Calculated properties

compound; theory; remark; through-sheet diffusion barrier from where the atom lands [eV]
single Ga atom on a freestanding h-BN monolayer with a tetravacancy made by removing one boron atom and its three nearest neighbours; r²SCAN+rVV10; "not checked against measurements; the top is a crossing of two electronic states"; 2.55
one vanadium atom on free-standing graphene with a double vacancy whose 4 edge atoms are replaced by nitrogen; r²SCAN+rVV10; "not checked against measurements; leaving the opening costs more"; 0.12